Simulation summary

- Al2 In4 N5 P1 (Cm, monoclinic), +2.4% (001) biaxial strain: PBEsol longest distance from In to its first shell of neighbours 2.443 Å, strain normal to the (001) plane -1.673 %
- Ba2 In1 Sb1 Se5 (Cmc21, orthorhombic), uniaxial strain ε = +0.75% along [001]: PBEsol longest distance from In to its first shell of neighbours 2.669 Å, mean transverse strain -0.251 %